Computed values

transition-state theory on r²SCAN-D4//PBE0-D3(BJ) gives the gas-phase reaction PH2(OSiMe3) → PH + SiMe3(OH) (remark: not checked against measurements; the products need a change of spin) a log10 k∞ (s⁻¹) at 200 °C of -15.5, a log10 k∞ (s⁻¹) at 300 °C of -10.4 and a log10 k∞ (s⁻¹) at 400 °C of -6.8.
ωB97M-V//PBE0-D3(BJ) predicts that the gas-phase reaction cyclo[C(CH3)(SiCl3)CHCHCHCH] → MeCp + SiCl3 (remark: not checked against measurements) has a ΔH_rxn at 298 K of 301.7 kJ mol⁻¹.